Within r2SCAN+DMFT on the frontier bands at 600 K, paramagnetic, V2O3 (space group C2/c, #15) (bands: r2scan, kelvin: 600) is found to have a long-lived μ_loc (DMFT, frontier bands) of 1.9 Bohr magnetons.

perovskite VLaO3 (space group Pnma, #62) (bands: r2scan, kelvin: 600) was studied in r2SCAN+DMFT on the frontier bands at 600 K, paramagnetic, where its long-lived μ_loc (DMFT, frontier bands) equals 2 Bohr magnetons.

Within r2SCAN+DMFT on the frontier bands at 600 K, paramagnetic, MoZrBa2O6 (space group I4/mmm, #139) (bands: r2scan, kelvin: 600) is found to have a long-lived μ_loc (DMFT, frontier bands) of 2 Bohr magnetons.

Mo2La2O7 (space group I41/a, #88) (bands: r2scan, kelvin: 600) was studied in r2SCAN+DMFT on the frontier bands at 600 K, paramagnetic, where its long-lived μ_loc (DMFT, frontier bands) equals 2 Bohr magnetons.